First-principles data

Within HSE06, substitutional gold on the silver site (Au_Ag) (site 2 of 5) in Ag10 La1 Sr1 (space group Pmmm) (1/20 substitution) is found to have a substitution energy of -0.4 eV. InTiF5 (space group Imm2) was studied in GGA-PBEsol, where its formation energy equals -2.9 eV/atom.